First-principles data

We ran r2SCAN on AlO4YYb (I4mm) and found that its calculated density is 7.46 g/cc, its decomposition energy (negative if stable) is 49 meV/atom, its crystal binding energy relative to isolated atoms is 6.48 eV atom⁻¹ and its DOS at E_F is 0.14 per eV per atom.